rock-salt zirconium carbide (space group Fm-3m)
functional: MACE-MPA-0 (machine-learned potential)
bulk modulus: 277 GPa
measured: bulk modulus = 206 GPa (298 K)

InCu<sub>3</sub>O<sub>2</sub> (space group R-3m)
functional: SevenNet-0 (machine-learned potential)
remark: doubtful: it relaxed to a cell whose proportions differ from the given one's by over 8%
bulk modulus: 76 GPa

tungsten diselenide (WSe<sub>2</sub>) (space group P6<sub>3</sub>/mmc), lattice fixed to that of WS<sub>2</sub>
functional: PET-MAD-S 1.6+D3(BJ) (machine-learned potential)
bulk modulus: 102 GPa
measured: unstrained WSe2 (P63/mmc): bulk modulus = 72 GPa

CdMgSSe (space group Pmm2)
functional: DFT-r2SCAN
bulk modulus: 55 GPa

WSnS<sub>2</sub>Te<sub>2</sub> (space group Imm2)
functional: SevenNet-l3i5 (machine-learned potential)
remark: doubtful: it relaxed to a cell whose proportions differ from the given one's by over 8%
bulk modulus: 12 GPa

Zn2Ge2N3Cl3 (space group R3)
functional: PET-OMAD-S (machine-learned potential)
bulk modulus: 102 GPa

In<sub>5</sub>GaSe<sub>5</sub>S (space group P3m1)
functional: PBE+D3(BJ)
bulk modulus: 29 GPa

HfTaC<sub>2</sub> (space group P-4m2)
functional: vdW-DF
bulk modulus: 185 GPa